Computed values

crystal & system & functional & offset ΔQ of the potential energy curve minima for charge states -1 and -2 [amu^½ Å] & ΔR$_{max}$ between charge states -1 and -2 [angstrom] \\
\hline
β-Si$_3$N$_4$ & N vacancy complexed with substitutional C on the Si site (V$_\text{N}$–C$_\text{Si}$), on the N site with 3 Si neighbours at a mean 1.74 Å, net spin 0 μB at charge -1 and 1 μB at charge -2, in a metastable form at charge -1 & r²SCAN & 0.99 & 0.11 \\